Q: What does DFT-r2SCAN give for Mn substituting for Fe in FePt3 [P4/mmm] (1 in 8)?
A: The unit-cell edge length a is 3.906 Å, the lattice parameter c is 3.851 Å, the average nearest-neighbor distance at the 12-coordinate dopant site is 2.766 Å and the per-atom volume change ΔV/V0 is 0.256 %.

Task: estimate the DFT-r2SCAN result for Hg_In (site 3 of 3) in tetragonal Ba2AuIn4Ge3 [P-4m2] (dopant: Hg, 12.5%).
Answer: density of states within about 0.4 eV of the Fermi energy 0.369 states/eV per atom